First-principles data

cubic WGe (P213, #198), point defect P_Ge, x_P = 12.5% / r2SCAN / electronic density of states near the Fermi level (within about 0.4 eV): 0.544 states/eV per atom
CdCl2-type cobalt dichloride (R-3m, #166), sheet, 1 layer thick / r2SCAN+rVV10 / energy of cleavage: 0.22 J/m²
rhombohedral Hg4CdTe5 (R3m, #160), (11-20) face, d_slab = 4.6 Å / PBEsol / surface energy per unit area: 0.16 J/m²
TaNbSe2Te2 (P-6m2), Bi substituting for Se, 1 in 8 / LDA (remark: doubtful: it includes the strain energy of another functional's geometry) / substitutional energy: 2.05 eV
hexagonal SnTaS2 (P63/mmc, #194), neutral point defect v_S, 32-atom supercell / PBEsol / average outward displacement of the defect's nearest neighbors: -0.083 Å / maximum host-atom displacement: 0.089 Å
cesium iodide, (001) film, approx. thickness 8 Å, Rb instead of the outermost Cs / LDA / conduction band minimum below the vacuum level: 2.15 eV
LaRu2Si2 (I4/mmm), (101) surface, 11.7 Å film / PBE / electronic density of states near the Fermi level (within about 0.2 eV): 0.650 states/eV per atom
L12 Pt3Zn (Pm-3m, #221), (111) face, d_slab = 9.1 Å / PBE / vacuum work function: 5.18 eV